{"compound": "orthorhombic Os2Si3 (osmium silicide)", "space_group": "Pbcn", "method": "MPB, on r2SCAN with the gap of HSE06", "remark": "the shortest wavelength that was tried", "shortest wavelength at which a waveguide's dispersion is anomalous [nm]": 967}
{"compound": "irarsite (IrAsS)", "space_group": "P213", "method": "a photodiode's simulation (drift-diffusion, with HSE06's gap and AMSET on r2SCAN's bands)", "bandwidth-efficiency product [GHz]": 0.00, "quantum efficiency at 670 nm [%]": 0.00}
{"compound": "calcite (CaCO3)", "experiment": "formation enthalpy = -289.5 kcal/mol, or -2.511 eV/atom (calcite, 298 K)", "method": "r²SCAN", "energy of formation [eV/atom]": -2.4}
{"compound": "orthorhombic Ta-Nb-Mo compound TaNbMo", "space_group": "Fmm2", "method": "the Boltzmann equation for a metal (on r2SCAN's electron-phonon coupling, with PBEsol's spin-orbit correction)", "mean free path of electrons at 300 K in r2SCAN, with any correction for spin-orbit coupling [nm]": 6.8, "phonon-limited resistivity at 300 K in r2SCAN, with any correction for spin-orbit coupling [μΩ cm]": 10.42, "resistivity at 300 K of a square wire 8 nm wide in r2SCAN, with any correction for spin-orbit coupling [μΩ cm]": 15.2, "Drude lifetime of the electrons at 300 K in r2SCAN, with any correction for spin-orbit coupling [fs]": 8.3, "ratio of the highest to the lowest resistivity by direction in r2SCAN, with any correction for spin-orbit coupling": 1.40, "phonon-limited resistivity at 300 K along the best direction in r2SCAN, with any correction for spin-orbit coupling [μΩ cm]": 8.65}
{"compound": "tetragonal Ga2GeSe", "space_group": "I-42d", "method": "MPB, on r2SCAN with the gap of HSE06", "least pitch of two waveguides at 1550 nm [nm]": 984}
{"compound": "wurtzite-stannite Cu2CdGeS4", "space_group": "Pmn21", "experiment": "density = 4.6067 g/cm³ (orthorhombic, from X-ray cell)", "method": "r2SCAN+rVV10", "density [g/cm³]": 4.68, "energy above competing phases [meV/atom]": -4, "cohesive energy [eV/atom]": 3.76}
{"compound": "Tl3NbSe4", "space_group": "I-43m", "system": "(221) surface", "method": "r2SCAN+rVV10", "remark": "perhaps lowered by a distortion", "surface energy [J/m2]": 0.4}
{"compound": "trigonal SrScIO6", "space_group": "P312", "method": "an optimally tuned hybrid (PBE-based, with a spin-orbit correction)", "theoretical excess of the least direct gap over the band gap, by the optimally tuned hybrid [eV]": 0.19}